Simulation summary

At the transition-state theory on ωB97M-V//r2SCAN+rVV10 level, the etch step (*Si)2SiF2 + HF(g) → (*Si)SiF3 + *SiH (HF breaking the Si-Si back bond; once the site has reacted with 1 HF) on Si(111) with every top Si atom bearing a single H (A = 1.15 nm² per surface cell) (remark: r2SCAN+rVV10 missed its lab check on barriers) shows a log10 of the rate of crossing the barrier in s⁻¹ (from the gas at 1 Torr, per free site, 25 °C) of -17.1, a log10 of the rate of crossing the barrier in s⁻¹ (from the gas at 1 Torr, per free site, 250 °C) of -8.7, a log10 of the rate of crossing the barrier in s⁻¹ (from the gas at 1 Torr, per free site, 600 °C) of -4.1, a log10 of the rate constant of crossing the barrier in s⁻¹ (from the adsorbed state, 25 °C) of -11.6 and a log10 of the rate constant of crossing the barrier in s⁻¹ (from the adsorbed state, 250 °C) of -1.7.

At the transition-state theory on HSE06-D3(BJ)//r2SCAN+rVV10 level, the reaction O-Zr(C5H5)(NMe2)2* + O3 → O-Zr(C5H5)(NMe2)(NMeCH2-OOOH)* (oxidant's insertion; following O-H* + ZrCp(NMe2)3 → O-Zr(C5H5)(NMe2)2* + HNMe2; the grafted Zr is bonded to one O of the surface) on OH-terminated α-cristobalite SiO2(101), 4.9 single SiOH/nm² (lateral cell area of 1.63 nm²) (remark: not checked against measurements; a lower path may exist; one determinant describes ozone poorly) shows a log10 of the rate of crossing the barrier in s⁻¹ (from the gas at 1 Torr, per free site, 100 °C) of 3.4, a log10 of the rate of crossing the barrier in s⁻¹ (from the gas at 1 Torr, per free site, 200 °C) of 2.9, a log10 of the rate of crossing the barrier in s⁻¹ (from the gas at 1 Torr, per free site, 300 °C) of 2.6 and a log10 of the rate of crossing the barrier in s⁻¹ (from the gas at 1 Torr, per free site, 400 °C) of 2.4.

At the transition-state theory on RPBE//r2SCAN+rVV10 level, the reaction Si3H8(g) → Si2H5* + SiH3* (dissociative adsorption) at neighbouring atoms of two dimers in one row (bare Ge and bare Ge) on hydrogen-passivated (2×1) reconstruction of the silicon (001) surface, outside the reaction site (lateral cell area of 2.36 nm²) (remark: r2SCAN+rVV10 missed its lab check on barriers) shows a log10 of the rate of crossing the barrier in s⁻¹ (from the gas at 1 Torr, per free site, 400 °C) of -5.4, a log10 of the rate of crossing the barrier in s⁻¹ (from the gas at 1 Torr, per free site, 600 °C) of -4.1, a log10 of the rate of crossing the barrier in s⁻¹ (from the gas at 1 Torr, per free site, 800 °C) of -3.3 and a log10 of the rate of crossing the barrier in s⁻¹ (from the gas at 1 Torr, per free site, 1000 °C) of -2.7.